First-principles data

hydrogen-covered GaN(000-1), neutral Be atom on Ga's site, H on three top atoms in four, 1.05 nm² cell / r2SCAN+rVV10 (remark: the polar slab has an unscreened field) / Bader charge of Be in the second atomic layer 1.73 e / net Bader charge of the beryllium atom in the fourth atomic layer 1.74 e / Bader charge of Be in the sixth atomic layer 1.73 e